Simulation summary

r2SCAN+rVV10 predicts that the reaction GeH2(g) + H* → GeH3* (insertion in a surface bond) at a surface Ge atom next to Ge on H/Si(001)-(2×1) (2.36 nm² surface cell) has a TS distance between the two Ge atoms that become bonded of 2.76 Å, a d(Ge–H) at the TS (bond formed) of 1.60 Å, a transition-state interatomic distance of the Ge–H bond broken in the reaction of 1.96 Å and a lower bound on the imaginary vibrational wavenumber of the transition state of 82 cm^-1. r2SCAN+rVV10 predicts that the reaction Ge2H6(g) → GeH3* + GeH3* (dissociative adsorption) at two bonded surface atoms (bare Ge and bare Ge) on otherwise H-passivated Ge(110) surface (1.36 nm² surface cell) has a Ge-Ge distance at the transition state (a bond that the reaction forms, shorter of two) of 2.70 Å, a Ge-Ge distance at the transition state (a bond that the reaction forms, longer of two) of 2.73 Å, a transition-state interatomic distance of the Ge–Ge bond broken in the reaction of 2.65 Å and a lower bound on the imaginary vibrational wavenumber of the transition state of 148 cm^-1.